## Na2Bi2O3Se in Imm2
DFT-PBE results
mean electron effective mass: 0.62 m_e

## CdSnSe2 in P-6m2
revTPSS results
remark: doubtful: it includes the strain energy of another functional's geometry
formation energy: -0.27 eV/atom

## InGaO3 in R-3, at 16 GPa
DFT (LDA) results
mean electron effective mass: 0.22 m_e

## Sc2HfO5 in Cmc21
WC results
mean electron effective mass: 1.72 m_e

## beta-lithium metatitanate, +1% biaxial strain in the (100) plane
PET-MAD-S 1.6 (machine-learned potential) results
energy relative to the unstrained cell: 1.111 meV/atom
mean in-plane stress, positive in tension: 1.952 GPa

## HfZrTi2Si8 in Cm
PET-OMAD-S (machine-learned potential) results
remark: without LO-TO splitting
highest zone-center phonon frequency: 445 cm-1

## PbBr2 in Cmce, +3% biaxial strain in the (001) plane, other dimensions held
DFT (LDA) results
remark: without LO-TO splitting
highest zone-center phonon frequency: 142 cm-1

## Ga2Al2AsSb3 in Pm
DFT-PBEsol results
volume: 27.3 Å³/atom

## BST 50/50 (BaSrTi2O6) in Amm2, +4.5% biaxial strain in the (001) plane
DFT-PBE results
lattice constant a: 8.274 Å
lattice constant b: 5.948 Å
lattice constant c: 5.618 Å
density: 5.005 g/cm³
mean distance to the nearest neighbour: 2.064 Å
shortest distance from Ba to its first shell of neighbours: 2.730 Å

## In5Al3P8 in R3m, R3m order with 12% unlike pairs
DFT-PBEsol results
volume: 23.5 Å³/atom

## Sr2FeTeO6 in Fm-3m
DFT-PBEsol results
density: 5.904 g/cm³
mean distance to the nearest neighbour: 2.163 Å
lattice constant a: 7.997 Å
mean distance from the Te site to its 6 nearest neighbours: 2.003 Å

## NaTi3Se6 in P-3m1
GFN1-xTB (tight binding) results
remark: doubtful: it relaxed to a cell whose proportions differ from the given one's by over 8%
volume: 18.0 Å³/atom

## AgTiAl2 in P-6m2
EAM (force field) results
remark: doubtful: it relaxed to a cell whose proportions differ from the given one's by over 8%
shear modulus (Hill average): 25.19 GPa
Young's modulus (Hill average): 68.95 GPa
elastic constant C11: 130.6 GPa
elastic constant C12: 74.42 GPa
elastic constant C13: 54.97 GPa
elastic constant C33: 156.3 GPa

## BePbAs2 in R3m, -1.2% uniaxial strain along [11-20]
PET-OMAD-S (machine-learned potential) results
energy relative to the unstrained cell: 0.860 meV/atom
uniaxial stress, positive in tension: -0.983 GPa

## Sr6N2BiAs in Fm-3m
DFT-PBE results
formation energy: -0.87 eV/atom

## β-molybdenum digermanide in I4/mmm, +0.5% biaxial strain in the (001) plane
r2SCAN+rVV10 results
density of states within about 0.2 eV of the Fermi level: 0.174 states/eV per atom
mean Fermi velocity: 4.017 10⁵ m/s

## Zr3GeO8 in C2/m
PBE+rVV10L results
hole mass (harmonic mean over directions): 2.079 m_e

## tetragonal perovskite lead(II) titanate
DFT-PBEsol results
remark: doubtful
mean electron effective mass: 0.78 m_e

## zinc gallium sulfide (ZnGa2S4) in Ama2
DFT-PBEsol results
formation energy: -0.74 eV/atom

## CdNi2P2O8 in Fddd
PBE+U results
largest spin moment on one atom: 1.800 μB

## SnGe in P-3m1
WC results
formation energy: 0.12 eV/atom

## Sn3GeSi2N8 in Pm, +3% biaxial strain in the (001) plane, other dimensions held
revPBE results
theoretical band gap: 1.07 eV

## VNbO4 in Cmmm, -4.5% uniaxial strain along [100]
DFT (r2SCAN) results
density of states within about 0.2 eV of the Fermi level: 0.329 states/eV per atom
spin polarisation near the Fermi level: 87.70 %
largest spin moment on one atom: 1.395 μB

## MoO2-type technetium(IV) oxide
DFT-PBEsol results
volume: 10.4 Å³/atom